Computed values

[PET-OMAD-S (machine-learned potential)] rhombohedral Al₆AuLa₂Ge₄ (space group R-3m, #166), neutral aluminum-on-gold antisite, 52-atom cell, chemical potentials of the pure elements: ΔE_f = 2.5 eV